Calculations on U3O6F (space group C2/m) with DFT-r2SCAN yield a volumetric mass density of 11.26 g cm⁻³, an energy relative to competing phases of 17 meV/atom and a cohesive energy per atom of 7.07 eV/atom.
Calculations on RbGd3O4F2 (space group P21/m) with r2SCAN+rVV10 yield a volumetric mass density of 6.89 g cm⁻³, an energy relative to competing phases of 77 meV/atom and a cohesive energy per atom of 6.33 eV/atom.
Calculations on CsCuNpS3 (space group Cmcm) with DFT-r2SCAN yield a volumetric mass density of 5.51 g cm⁻³ and a cohesive energy per atom of 4.53 eV/atom.
With DFT-r2SCAN, we obtain for orthorhombic YScNi$_2$P$_2$ (space group Pmn2$_1$) a volumetric mass density of 5.77 g cm⁻³, an energy relative to competing phases of 95 meV/atom, a cohesive energy per atom of 5.25 eV/atom and a DOS at E$_F$ of 0.08 per eV per atom.